Computed values

Crystal; Space group; Case; Method; Remark; Result; expt.
wolframite-type MoMnO4; P2/c, no. 13; Ga at the Mn position (GaMn), sublattice concentration 1/4; PBEsol; not the ground state; "computed largest energy gap near the Fermi level 0.245 eV; computed HOMO-LUMO gap 0.000 eV"; -
ruthenium mercury silicide Ru2HgSi; P4/mmm, no. 123; (110) surface plane, 4.1 Å thick film; PBEsol; -; "average nearest-neighbour interatomic distance 2.535 Å; distance between the top and bottom atomic planes of the slab 2.425 Å; separation of the closest pair of atoms 2.411 Å"; -
magnesium mercury sulfide MgHg3S4; P3m1, no. 156; -; r2SCAN+D4; -; computed energy gap 0.45 eV; -
indium gallium aluminum nitride InGaAl4N6; Cm, no. 8; neutral interstitial Ga (Ga_i), supercell size: 24 atoms; PBE0+D3(BJ)-ATM; doubtful; computed largest energy gap near the Fermi level 1.728 eV; -
mercury zinc selenide HgZnSe2; R3m, no. 160; neutral Hg antisite on the Zn site (HgZn), supercell size: 28 atoms; HSEsol; -; "computed largest energy gap near the Fermi level 0.539 eV; computed HOMO-LUMO gap 0.539 eV"; -
wurtzite CdTe(10-10) surface; -; 15.9 Å thick film; PBEsol; -; EA 4.11 eV; CdTe (cubic, F-43m): electron affinity 4.28 eV
Heusler Pd2LiGe; -; Al at the Ge position (AlGe), 25% Al substitution; PBEsol; -; density of states within about 0.4 eV of the Fermi energy 0.442 states/eV per atom; -
Zr3Hf3N4O6; Cm, no. 8; -; PBE; -; static dielectric constant κ 19.7; -
NbLaPb2S3O3; Pmm2, no. 25; -; MS2; doubtful: it includes the strain energy of another functional's geometry; E_mix (ref. Pb2LaNbO6 and Pb2LaNbS6, both Pmm2) -35.61 meV atom⁻¹; -
ZnGeHf2O6; R3; -; PBEsol; -; static dielectric constant κ 126.1; -
Au4Ag intermetallic; R-3m, no. 166; -; PBE; -; mean atomic volume 17.9 A^3/atom; -
NbMo2; P-3m1; (10-10) surface, 11.6 Å film; PBEsol; -; surface formation energy 3.20 J/m^2; -
PdSi; P213; Ga substituting for Si, 1 in 16; optB88-vdW; doubtful: it includes the strain energy of another functional's geometry; substitutional energy -0.67 eV; -
W2As3; C2/m; neutral As-on-W antisite (6-fold site), 30-atom cell, As-rich; PBEsol; -; formation energy 1.92 eV; -
Hf2S3O; P21, no. 4; -; CHGNet 0.3.0 (machine-learned potential); -; mean atomic volume 19.1 A^3/atom; -
LaY intermetallic; P-6m2, no. 187; -; WC; -; density of states within about 0.4 eV of the Fermi energy 1.669 states/eV per atom; -